Relaxed structures from a DFT study of interstitial O near the interface of orthorhombic Hf0.5Zr0.5O2(100) on amorphous SiO2

They can include metastable forms and reference structures, such as a clean host or a free molecule. Learned potentials proposed many of the starting structures, and made any amorphous part.

A periodic cell (Hf50O349Si74Zr50, charge +1, net moment 1 μB), relaxed in HSE06:
523
Lattice="11.3553 11.343 0 -11.2586 11.343 0 0 0 25.8547" pbc="T T T"
O -1.615 7.98 0.026
O -1.57 19.321 0.021
O -0.101 10.25 0.055
O -0.058 21.594 0.067
O 2.884 6 0.158
O -6.351 7.642 0.24
O 4.958 7.647 0.242
O -4.517 12.402 0.182
O 6.795 12.406 0.18
O 2.93 17.338 0.17
O 0.35 6.778 0.328
O -4.039 8.84 0.26
O 7.27 8.847 0.268
O -1.948 13.225 0.284
O 9.363 13.225 0.294
O 0.391 18.117 0.325
O -8.855 10.916 0.389
O 2.455 10.923 0.381
O -6.358 15.475 0.416
O 4.951 15.473 0.415
Hf 1.14 16.305 0.942
Zr -2.186 4.119 0.959
Hf 1.1 4.972 0.962
Zr -8.847 13.17 0.968
Zr 2.465 13.173 0.952
Zr -2.147 15.462 0.951
Hf -7.749 9.282 1.056
Hf 3.56 9.294 1.062
Zr -0.013 8.59 1.207
Zr 0.033 19.928 1.21
Zr 4.646 5.84 1.301
Zr -4.476 10.684 1.286
Zr 6.833 10.691 1.286
Zr 4.697 17.179 1.304
Hf -3.079 7.394 1.407
Hf -0.797 11.941 1.436
Hf -5.346 14.121 1.369
Hf 5.966 14.122 1.369
Hf -3.033 18.735 1.407
Hf 10.509 11.939 1.45
O -2.518 10.743 1.756
O 8.789 10.745 1.764
O -7.019 12.959 1.801
O 4.292 12.956 1.79
O -0.352 15.052 1.844
O -0.394 3.711 1.859
O -4.717 6.202 1.881
O 1.859 8.458 1.895
O -4.671 17.545 1.879
O 1.905 19.802 1.897
O -5.992 10.094 2.415
O 5.321 10.091 2.414
O -3.574 14.669 2.435
O 7.739 14.669 2.442
O 2.063 14.753 2.436
O 0.925 1.089 2.481
O 2.015 3.4 2.458
O 0.977 12.434 2.46
O -2.42 5.609 2.597
O -1.403 7.928 2.569
O -2.373 16.951 2.591
O -1.357 19.271 2.568
O 3.197 5.583 2.656
O -7.155 7.921 2.665
O 4.154 7.916 2.666
O -0.28 10.229 2.693
O 3.26 16.933 2.67
O -0.233 21.57 2.707
O -4.783 12.365 2.751
O 6.526 12.366 2.751
O 0.704 6.152 2.945
O 0.755 17.496 2.943
O -3.823 8.694 2.963
O 7.487 8.687 2.971
O 3.014 10.744 3.034
O -5.968 15.387 3.011
O 5.343 15.385 3.01
O -1.514 1.628 3.119
O -8.297 10.752 3.056
O -1.468 12.971 3.104
Zr 0.255 2.845 3.627
Zr 2.419 7.326 3.616
Zr -6.667 11.855 3.622
Zr 4.639 11.855 3.615
Zr 0.301 14.193 3.608
Zr 2.466 18.671 3.618
Zr -4.251 5.117 3.654
Zr -2.043 9.695 3.723
Zr 9.262 9.693 3.73
Zr -4.202 16.459 3.652
Hf 3.426 4.076 4.019
Hf -1.004 6.3 4.022
Hf -5.661 8.595 3.965
Hf 5.649 8.592 3.964
Hf -10.055 10.881 3.999
Hf 1.254 10.881 3.98
Hf -3.309 13.156 4.02
Hf 7.999 13.154 4.026
Hf 3.475 15.423 4.017
Hf -0.954 17.642 4.016
O -0.958 4.244 4.539
O -5.47 6.54 4.483
O 5.834 6.537 4.481
O 1.258 8.795 4.511
O -3.2 11.105 4.536
O 8.105 11.105 4.54
O -7.75 13.334 4.484
O 3.55 13.336 4.464
O -0.914 15.588 4.524
O 1.305 20.141 4.518
O -6.241 10.346 5.036
O 5.066 10.345 5.03
O 0.56 12.628 5.027
O 0.511 1.285 5.062
O 2.756 5.815 5.122
O -1.733 8.095 5.059
O -3.957 14.903 5.061
O 7.354 14.904 5.068
O 2.804 17.163 5.127
O -1.683 19.438 5.06
O 1.683 3.55 5.243
O -2.831 5.824 5.227
O 1.725 14.899 5.225
O -2.785 17.17 5.222
O -7.353 8.082 5.27
O 3.952 8.077 5.267
O -0.589 10.379 5.273
O -5.06 12.637 5.343
O 6.239 12.64 5.335
O -0.543 21.721 5.292
O 0.186 6.533 5.724
O -4.336 8.826 5.67
O 6.971 8.83 5.673
O -8.837 11.097 5.737
O 2.475 11.096 5.712
O -6.568 15.61 5.715
O 4.739 15.613 5.71
O 0.232 17.881 5.72
O -2.082 13.374 5.754
O 9.223 13.367 5.772
Zr -2.197 4.083 6.299
Zr 4.578 6.34 6.276
Zr 0.072 8.632 6.268
Zr -4.45 10.888 6.284
Zr 6.852 10.892 6.282
Zr -8.946 13.145 6.294
Zr 2.337 13.148 6.268
Zr -2.148 15.426 6.293
Zr 4.626 17.689 6.28
Zr 0.123 19.973 6.277
Hf -3.186 7.427 6.591
Hf -7.659 9.681 6.614
Hf 3.642 9.678 6.601
Hf -0.898 11.976 6.607
Hf 10.42 11.976 6.629
Hf -3.136 18.773 6.585
Hf 1.365 5.138 6.655
Hf -5.396 14.224 6.66
Hf 5.917 14.233 6.65
Hf 1.411 16.486 6.653
O -4.879 6.237 7.12
O 1.918 8.568 7.137
O -4.834 17.597 7.116
O 1.97 19.911 7.138
O -0.365 3.98 7.193
O -2.631 10.846 7.181
O 8.671 10.852 7.195
O -7.122 13.098 7.193
O 4.175 13.107 7.173
O -0.315 15.341 7.172
O -1.415 7.959 7.644
O 5.394 10.244 7.649
O 0.867 12.486 7.592
O -1.376 19.32 7.647
O 0.833 1.148 7.655
O 3.144 5.668 7.693
O -5.905 10.246 7.655
O -3.632 14.79 7.72
O 7.68 14.778 7.726
O 3.194 17.012 7.695
O -2.534 5.691 7.847
O -0.276 10.222 7.826
O -2.484 17.044 7.837
O 1.986 3.409 7.942
O -7.036 7.989 7.871
O 4.263 7.989 7.868
O 2.031 14.748 7.926
O -0.226 21.576 7.85
O -4.735 12.514 7.982
O 6.561 12.514 7.958
O 0.758 6.271 8.348
O -3.787 8.583 8.318
O 7.512 8.577 8.328
O 0.806 17.638 8.336
O -1.534 1.746 8.448
O -8.246 10.827 8.384
O 3.058 10.838 8.357
O -1.489 13.116 8.419
O -6.007 15.325 8.415
O 5.297 15.307 8.416
Zr -4.364 5.217 8.912
Zr 2.492 7.441 8.88
Zr -2.088 9.745 8.88
Zr 9.203 9.756 8.895
Zr 4.752 12.024 8.896
Zr 0.222 14.236 8.942
Zr -4.31 16.57 8.903
Zr 2.548 18.792 8.875
Zr 0.184 2.904 8.954
Zr -6.506 11.982 8.954
Hf 1.211 10.832 9.145
Hf -1.098 6.423 9.181
Hf -10.088 10.849 9.165
Hf -1.05 17.773 9.171
Hf 3.435 4.065 9.335
Hf -5.598 8.715 9.284
Hf 5.694 8.693 9.261
Hf 7.977 13.256 9.339
Hf 3.465 15.399 9.33
Hf -3.325 13.283 9.351
O -5.59 6.621 9.684
O 5.71 6.625 9.682
O 1.215 8.78 9.659
O 1.272 20.153 9.658
O -0.988 4.35 9.839
O -0.939 15.715 9.821
O 8.173 11.249 9.982
O -3.008 11.292 9.968
O -7.722 13.326 9.955
O 3.557 13.323 9.96
O 0.677 12.568 10.102
O 0.555 1.229 10.219
O -1.705 8.16 10.228
O -6.136 10.475 10.247
O 5.125 10.486 10.226
O 2.785 17.186 10.249
O -1.66 19.514 10.229
O 2.74 5.844 10.258
O -2.886 5.963 10.407
O -0.596 10.386 10.358
O 7.377 15.031 10.42
O -3.949 15.066 10.413
O -2.84 17.33 10.395
O -0.566 21.746 10.385
O -7.411 8.211 10.539
O 3.898 8.212 10.55
O 1.625 3.555 10.626
O -5.067 12.812 10.632
O 6.175 12.824 10.572
O 1.656 14.903 10.616
O -4.277 8.971 10.937
O 7.011 9.002 10.943
O 0.004 6.557 11.015
O 4.717 15.66 11.033
O 0.067 17.921 11.001
O -2.131 2.175 11.149
O -9.01 10.906 11.137
O 2.266 10.859 11.123
O -2.094 13.574 11.142
O -6.596 15.657 11.051
Zr 4.467 6.421 11.449
Zr 0.11 8.676 11.441
Zr 4.515 17.761 11.431
Zr 0.172 20.016 11.432
Zr -2.25 4.278 11.507
Zr 6.585 10.991 11.524
Zr -8.99 12.948 11.524
Zr 2.221 12.913 11.5
Zr -2.205 15.64 11.493
Zr -4.554 10.984 11.674
Hf -1.265 11.773 11.662
Hf 10.34 11.914 11.677
Hf -3.074 7.565 11.828
Hf 1.29 16.627 11.843
Hf -3.024 18.916 11.824
Hf 1.252 5.291 11.857
O 6.396 6.421 12.149
Hf -5.325 14.417 12.117
Hf 5.951 14.421 12.1
O -4.919 6.384 12.152
O 1.796 8.242 12.292
Hf -7.932 9.51 12.299
Hf 3.315 9.501 12.32
O 1.865 19.622 12.276
O -0.41 3.974 12.521
O -0.382 15.357 12.508
O -2.841 11.135 12.584
O 8.512 11.218 12.639
O 0.327 12.846 12.599
O 0.458 1.525 12.717
O 3.013 5.87 12.833
O 3.067 17.179 12.819
O -1.424 8.2 12.879
O -0.348 10.341 12.933
O 3.539 12.388 12.938
O -1.368 19.565 12.873
O -2.517 5.808 12.985
O 5.143 10.415 13.036
O -7.719 12.448 12.967
O -2.462 17.19 12.982
O -0.302 21.705 12.956
O -6.141 10.444 13.075
O -5.124 12.645 13.149
O 6.158 12.591 13.061
O -6.676 7.772 13.157
O 4.628 7.774 13.181
O -3.775 15.197 13.221
O 7.503 15.169 13.225
O 1.965 3.383 13.289
O 1.953 14.639 13.257
Si 0.339 14.234 13.405
Si 0.374 2.946 13.478
O -4.014 8.3 13.517
O 7.302 8.336 13.509
O 8.934 12.12 13.485
Si -5.195 7.254 13.562
Si 6.121 7.285 13.565
O -6.653 14.845 13.602
O 4.6 14.775 13.57
Si 4.848 11.874 13.748
O 0.817 5.855 13.786
Si -6.424 11.898 13.791
O 0.866 17.218 13.762
Si -0.987 9.3 14.017
Si -0.889 20.621 14.03
Si -3.488 5.172 14.145
Si -3.423 16.542 14.143
O -8.577 9.883 14.158
O 2.686 9.899 14.175
Si 2.288 6.17 14.33
Si 2.342 17.482 14.312
Si 3.237 3.589 14.407
Si 3.223 14.862 14.373
O -4.815 6.041 14.607
O -4.744 17.417 14.606
O 0.292 8.753 14.819
O 0.393 20.067 14.803
O -0.203 2.731 14.915
O -0.208 14.044 14.859
O -2.121 9.607 15.125
O 9.235 9.606 15.132
O 2.953 4.966 15.189
O 2.523 7.493 15.195
Si 1.855 8.973 15.19
O 2.954 16.242 15.157
O 2.617 18.802 15.175
Si 1.961 20.288 15.169
O -6.482 12.047 15.413
O 4.838 12.037 15.369
O -2.609 5.004 15.483
O 2.926 13.699 15.459
O -8.353 13.76 15.477
O -2.552 16.363 15.485
O -10.867 11.661 16.004
O 0.39 11.653 15.977
Si -0.216 1.789 16.23
Si -0.194 13.135 16.193
Si -7.133 13.206 16.378
Si 4.166 13.177 16.351
O -1.793 7.365 16.453
O 5.114 14.496 16.523
O -1.717 18.712 16.463
Si -2.109 8.952 16.624
O 9.58 12.942 16.602
O -1.747 12.965 16.591
O -6.167 14.512 16.554
Si -2.014 20.299 16.64
Si -1.901 5.78 16.732
O -9.487 9.563 16.679
O 1.765 9.586 16.704
Si -1.84 17.126 16.738
O -0.51 5.018 17.067
O -0.448 16.367 17.06
Si 0.519 10.519 17.153
Si 0.639 21.846 17.155
O 0.607 13.997 17.298
O 7.545 14.414 17.31
O 0.554 2.643 17.36
O -3.533 9.147 17.422
O 7.824 9.164 17.438
O -0.877 9.699 17.385
O -3.748 14.42 17.376
O -0.765 21.036 17.382
Si 6.087 14.92 17.744
Si -5.208 14.934 17.785
O 3.737 12.729 17.852
O -7.579 12.765 17.876
Si -2.534 13.517 17.882
Si 8.75 13.519 17.859
Si -0.231 3.825 18.143
O -2.69 5.58 18.108
Si -0.155 15.165 18.121
O 6.135 16.493 18.145
O -2.624 16.921 18.117
O -5.156 16.51 18.173
O -10.391 11.305 18.522
O 0.797 11.365 18.507
O -1.584 3.108 18.71
O -3.106 12.263 18.7
O 8.134 12.289 18.686
O -1.492 14.443 18.717
Si -4.244 8.915 18.892
Si 7.107 8.924 18.906
Si -3.986 5.81 19.005
O 5.606 14.08 19.034
Si -3.912 17.162 19.024
O -5.703 14.096 19.071
O -5.856 9.06 19.186
O 5.493 9.061 19.192
O -4.017 7.38 19.291
O 7.343 7.392 19.306
Si 4.298 13.184 19.328
O 0.735 15.679 19.334
O 0.649 4.336 19.364
Si -7.014 13.199 19.353
O 1.304 6.887 19.696
O 1.336 18.242 19.702
O -3.528 9.951 19.902
O 7.818 9.968 19.913
O 0.615 9.364 20.018
Si 0.318 10.931 19.989
Si -2.798 11.38 20.01
Si 8.517 11.416 19.985
Si 0.382 22.282 19.986
O 10.092 11.265 20.064
O -6.574 11.877 20.141
O 4.741 11.871 20.129
O 0.592 20.703 20.094
O -1.237 11.169 20.192
O -3.851 5.063 20.421
Si 1.165 5.434 20.392
O -8.228 8.731 20.424
O 3.117 8.699 20.426
O -7.966 14.008 20.4
O 3.341 14.001 20.366
O -3.791 16.414 20.441
Si 1.226 16.776 20.379
Si 1.577 8.225 20.567
Si -6.622 8.797 20.614
Si 4.72 8.79 20.616
Si 1.597 19.573 20.588
O 2.627 5.086 20.947
O 2.694 16.434 20.92
O 1.063 11.749 21.145
O -10.266 11.76 21.163
O -6.18 15.702 21.244
O 5.134 15.671 21.226
O -3.287 12.215 21.276
O 8.068 12.23 21.28
Si 3.567 3.899 21.45
O -6.12 7.449 21.363
O 5.234 7.449 21.367
Si 3.617 15.231 21.422
O 0.184 5.539 21.679
O -6.243 9.941 21.7
O 5.081 9.942 21.698
Si -6.579 11.508 21.721
Si 4.743 11.509 21.711
Si -4.672 15.957 21.714
Si 6.635 15.952 21.701
O 0.249 16.857 21.673
O 1.059 7.96 22.085
O 1.124 19.275 22.111
O -4.03 14.594 22.268
O 7.294 14.602 22.267
O -7.998 11.757 22.392
O 3.326 11.763 22.385
Si -4.026 12.999 22.438
Si 7.304 13.007 22.433
O -5.521 12.404 22.546
O 5.811 12.406 22.523
Si -9.569 11.979 22.585
Si 1.751 11.971 22.572
O -4.806 5.767 22.831
Si 0.457 6.644 22.836
Si 0.509 17.956 22.841
Si -5.838 7.016 22.898
Si 5.489 7.019 22.908
O -4.744 17.107 22.855
O 3.356 3.651 23.043
O 3.398 14.987 23.015
O 1.384 2.11 23.181
O 1.432 13.444 23.164
O 4.109 6.685 23.663
O -0.895 6.777 23.703
O -10.076 10.904 23.699
O 1.246 10.898 23.687
O 4.148 18.012 23.668
O -0.85 18.104 23.695
O -5.132 8.21 23.759
O 6.191 8.215 23.767
O -3.183 12.734 23.798
O 8.134 12.741 23.801
O 1.627 6.242 23.856
O 1.67 17.55 23.872
Si 2.543 14.176 24.13
Si 2.496 2.835 24.151
Si 2.844 6.947 24.671
Si 2.886 18.274 24.675
O -7.959 13.072 24.993
O 3.351 13.076 24.976
O 2.684 8.471 25.178
O 2.726 19.802 25.176
Si -1.106 6.441 25.288
Si -5.419 8.669 25.261
Si 5.892 8.675 25.267
Si -10.165 11.087 25.284
Si 1.147 11.086 25.271
Si -3.33 13.24 25.297
Si 7.984 13.245 25.299
Si -1.065 17.782 25.283
O 1.865 3.57 25.511
O -0.617 4.797 25.547
O 1.909 14.913 25.487
O -0.578 16.137 25.536
O -6.089 10.092 25.65
O 5.221 10.098 25.652
O -3.817 14.74 25.659
O 7.498 14.744 25.664
O 0.591 1.207 25.81
O -2.654 5.893 25.84
O 0.641 12.551 25.792
O -2.613 17.237 25.834
